According to hybrid DFT (HSE06), the (100) face of MgPd₄Pt (Cmmm, No. 65) (3.9 Å thick) has a computed band gap of 0.00 eV.

According to r2SCAN+SOC, As₂Ga₇P₃Sb₂ (Cm, No. 8) (remark: doubtful: it includes the strain energy of another functional's geometry) has a formation enthalpy of -0.38 eV per atom.

According to hybrid DFT (HSE06), substitutional Al on the Co site (Al_Co) in AuCoSn₆ (R3̄, No. 148) (site fraction 1/4) has a N(E) within ~0.4 eV of EF of 0.357 states/eV per atom.

At the PET-OMat-S (machine-learned potential) level, Cd₂LiScTe₄ (Fmm2, No. 42) shows a cell volume per atom of 35.2 Å³ per atom.

At the DFT-PBEsol level, Hf5ZrAl2C2 (Amm2) shows a cell volume per atom of 17.1 Å³ per atom.

According to DFT (r2SCAN), CuNiSr₂ (R3m, No. 160) has a N(E) within ~0.2 eV of EF of 0.743 states/eV per atom and an average band velocity magnitude at EF of 4.024 10⁵ m/s.

According to HSE12s, the (100) surface of TiNi2Al5 (I4/mmm) (5.9 Å film) has a N(E) within ~0.2 eV of EF of 0.317 states/eV per atom.

At the r2SCAN+rVV10 level, the (112̄0) face of CMgN₂ (P6₃/mmc, No. 194) (8.1 Å thick) shows a computed minimum direct energy gap of 3.607 eV.

According to BEEF-vdW, a neutral Mg-on-Al antisite in NaMg2AlS4 (I-42m) (64-atom cell, from the pure elements) (remark: doubtful: it includes the strain energy of another functional's geometry) has a ΔEf of 1.90 eV.

According to DFT-PBEsol, the (010) face of CsH₅K₄ (C2/m, No. 12) (8.1 Å thick) has an electron affinity of 0.85 eV.

According to HISS, Ge₃NiPt₅ (Amm2, No. 38) has a computed band gap of 0.00 eV.

According to PET-OMat-S (machine-learned potential), Ga substituting for Si in Ag2ZnSiS4 (Pmn21) (1 in 4) has a substitution energy E_sub of 0.40 eV.

According to DFT-PBEsol, a neutral Bi-on-Cu antisite in CuSnBi (F-43m) (24-atom cell, from the pure elements) has a ΔEf of 1.36 eV.

At the DFT-PBEsol level, the (010) face of Al₅Ir₆Zr (Cmmm, No. 65) (18.8 Å thick) shows a WF of 5.07 eV.

According to DFT-PBEsol, AgAsO₂ (C2, No. 5) (remark: doubtful: two programs disagree under PBEsol) has a longitudinal wave speed cL in a polycrystal of 3.646 km s⁻¹.

According to r2SCAN+SOC, a neutral vacancy on the C sublattice (V_C) (site 3 of 6) in C₆MoNb₂W₃ (Pmm2, No. 25) (48-atom supercell, referenced to the pure elements) (remark: doubtful: it includes the strain energy of another functional's geometry) has a ΔEf of 1.95 eV.

According to hybrid DFT (HSE06), substitutional Co on the W site (Co_W) (6-fold site) in As₃W₂ (C2/m, No. 12) (site fraction 1/12) has a N(E) within ~0.4 eV of EF of 0.252 states/eV per atom.

At the hybrid DFT (HSE06) level, the (001) face of Co₄Ge₄Sn₂Y (I4̄2m, No. 121) (4.2 Å thick) shows a WF of 4.86 eV.

According to hybrid DFT (HSE06), the (10-10) surface of Y3CuAl3Si2 (P-62m) (17.8 Å film) has a WF of 2.89 eV.

At the hybrid DFT (HSE06) level, GaS₄Ta₄Te₄ (F4̄3m, No. 216) shows a N(E) within ~0.4 eV of EF of 0.582 states/eV per atom.

According to hybrid DFT (HSE06), a neutral native La interstitial (Laᵢ) in Al₂La₆O (Fm3̄m, No. 225) (36-atom supercell, referenced to the pure elements) (remark: doubtful: it includes the strain energy of another functional's geometry) has a ΔEf of 1.86 eV.

According to DFT (r2SCAN), KMnF6 (R-3m) has a unit-cell edge length a of 7.262 Å, a lattice parameter c of 7.094 Å, a mass density of 3.199 g/cm3, a mean nearest-neighbour distance of 1.894 Å and an average nearest-neighbor distance around Mn (CN = 6) of 1.770 Å.

According to PET-OMAD-S (machine-learned potential), TaV5 (P2/m) has a cell volume per atom of 13.8 Å³ per atom.

At the r2SCAN+rVV10 level, a neutral vacancy on the S sublattice (V_S) (site 3 of 3) in Pb₅S₃SeTe (Imm2, No. 44) (30-atom supercell, referenced to the pure elements) shows a ΔEf of 2.68 eV.